interstitial H near the interface of SiO2 on relaxed Si0.25Ge0.75(001), 5.7 Å into the amorphous SiO2 from interface 2, bonded to 1 O at charge +1, bonded to 1 Si at charge -1
functional: TASK
remark: one site in one model; a metastable level in HSE06; the same calculation in HSE06 missed its lab check
+1/0 CTL relative to the Si₀.₂₅Ge₀.₇₅ VBM: 0.42 eV